Simulation summary

| compound | space group | system | method | remark | result |
|---|---|---|---|---|---|
| monoclinic ZrO2 | - | O vacancy defect adjacent to Zr-site Al, charge 0, spin 1/2, on the O site with 3 Zr at a mean 2.09 Å, about C1 symmetry, nucleus: Zr with 6 O at 2.04 to 2.29 Å, 3.45 Å from the atom with the most spin | PBEsol on HSE06 geometries | - | net spin on the atom (in its Voronoi cell) 0.244 electrons |
| monoclinic HfO2 | P21/c | Hf-site W adjacent to Hf-site La, charge -2, spin 3/2, about C1 symmetry, nucleus: Hf with 7 O at 2.01 to 2.25 Å, 3.87 Å from the atom with the most spin | PBEsol on HSE06 geometries | - | net spin on the atom (in its Voronoi cell) 0.045 electrons |
| ZB GaAs | - | Ga-site Co, charge -1, spin 3/2, about Td symmetry, nucleus: Ga with 4 As at 2.45 to 2.46 Å, 6.92 Å from the atom with the most spin, mean of 12 alike | HSE06 | - | net spin on the atom (in its Voronoi cell) 0.000 electrons |
| wurtzite GaN | P63mc | Rh on Ga's site, charge -1, spin 3/2, about C3v symmetry, nucleus: Ga with 4 N at 1.93 to 1.95 Å, 6.38 Å from the atom with the most spin, mean of 6 alike | r2SCAN on HSE06 geometries | - | net spin on the atom (in its Voronoi cell) 0.001 electrons |
| zircon (ZrSiO4) | - | O vacancy defect adjacent to O-site F, charge -2, spin 1/2, about Cs symmetry, nucleus: Si with 2 O at 1.73 Å and 1 Zr at 2.52 Å, 2.52 Å from the atom with the most spin | HSE06 | - | net spin on the atom (in its Voronoi cell) 0.176 electrons; net s spin on the atom (in its PAW sphere) -0.008 electrons; net p spin on the atom (in its PAW sphere) 0.027 electrons; net d spin on the atom (in its PAW sphere) 0.017 electrons |
| Si-I | - | Ni interstitial defect adjacent to a substitutional S impurity, charge +1, spin 1/2, about C1 symmetry, nucleus: Si with 4 Si at 2.35 to 2.37 Å, 4.79 Å from the atom with the most spin | DD-PBE0 on HSE06 geometries | - | net spin on the atom (in its Voronoi cell) 0.022 electrons |
| alpha-quartz SiO2 | P3221 | Hf on Si's site next to N on O's site, charge +1, spin 1, about C1 symmetry, nucleus: Si with 3 O at 1.59 to 1.60 Å and 1 N at 1.81 Å, 1.81 Å from the atom with the most spin | PBEsol on HSE06 geometries | - | net spin on the atom (in its Voronoi cell) 0.011 electrons |
| diamond-cubic Ge | Fd-3m | S on Ge's site next to a vacancy of Ge, at the measured lattice, charge +1, spin 1/2, about Cs symmetry, nucleus: Ge with 4 Ge at 2.45 to 2.46 Å, 4.16 Å from the atom with the most spin | HSE06 | probably depends on the cell's size; sensitive to the k-mesh | net spin on the atom (in its Voronoi cell) 0.034 electrons; net s spin on the atom (in its PAW sphere) 0.002 electrons; net p spin on the atom (in its PAW sphere) 0.020 electrons; net d spin on the atom (in its PAW sphere) 0.001 electrons |
| ordered Hf0.5Zr0.5O2 | Pc | Hf-site Ti adjacent to Hf-site Sr, polar orthorhombic phase, Hf and Zr in alternate (001) planes, charge -1, spin 1/2, about C1 symmetry, nucleus: Ti with 6 O at 1.77 to 2.22 Å, part of the defect, 3.87 Å from the atom with the most spin | PBEsol on HSE06 geometries | this charge is never the stable one | net spin on the atom (in its Voronoi cell) 0.000 electrons |
| zinc-blende Si0.5Ge0.5 | F-43m | Si-site W, an ordered alloy, charge 0, spin 1, about Td symmetry, nucleus: Si with 4 Ge at 2.40 Å, 3.95 Å from the atom with the most spin, mean of 12 alike | HSE06 | - | net spin on the atom (in its Voronoi cell) 0.015 electrons; net s spin on the atom (in its PAW sphere) 0.004 electrons; net p spin on the atom (in its PAW sphere) 0.006 electrons |
| HfSiO4 | I41/amd | Si on Hf's site next to Y on Hf's site, charge 0, spin 1/2, about Cs symmetry, nucleus: Si with 5 O at 1.72 to 1.83 Å and 1 Si at 2.51 Å, part of the defect, 2.72 Å from the atom with the most spin | r2SCAN on HSE06 geometries | a lower, rearranged state exists | net spin on the atom (in its Voronoi cell) -0.002 electrons |
| C | Fd-3m | substitutional Re impurity, charge +1, spin 1, about Td symmetry, nucleus: Re with 12 C at 1.85 to 2.59 Å, part of the defect and with the most spin | r2SCAN on HSE06 geometries | - | net spin on the atom (in its Voronoi cell) 1.417 electrons |
| rutile TiO2 | P42/mnm | Ag on Ti's site, charge 0, spin 1/2, about D2h symmetry, nucleus: Ti with 6 O at 1.90 to 2.01 Å, 3.6 Å from the atom with the most spin, mean of 4 alike | DD-PBE0 on HSE06 geometries | this charge is never the stable one | net spin on the atom (in its Voronoi cell) 0.014 electrons |
| beta-Si3N4 | - | Si antisite on the N site adjacent to Si-site B, charge +1, spin 1/2, on the N site with 3 Si at a mean 1.73 Å, about C1 symmetry, nucleus: Si with 3 N at 1.70 to 1.73 Å and 1 Si at 2.21 Å, 2.21 Å from the atom with the most spin | DD-PBE0 on HSE06 geometries | - | net spin on the atom (in its Voronoi cell) 0.026 electrons |
| 3C-SiC | F-43m | interstitial Si, 3C polytype, charge +3, spin 1/2, about C3v symmetry, nucleus: Si with 4 C at 1.81 to 2.00 Å and 1 Si at 2.38 Å, 2.38 Å from the atom with the most spin, mean of 3 alike | HSE06 | the cell is far too small for this state | net spin on the atom (in its Voronoi cell) 0.015 electrons; net p spin on the atom (in its PAW sphere) 0.001 electrons; net d spin on the atom (in its PAW sphere) 0.003 electrons |
| zinc-blende GaP | F-43m | Ga-site Au, charge -1, spin 1/2, about Cs symmetry, nucleus: Ga with 4 P at 2.32 to 2.37 Å, 5.95 Å from the atom with the most spin | HSE06 | - | net spin on the atom (in its Voronoi cell) 0.011 electrons; net s spin on the atom (in its PAW sphere) 0.003 electrons; net p spin on the atom (in its PAW sphere) 0.009 electrons; net d spin on the atom (in its PAW sphere) 0.002 electrons |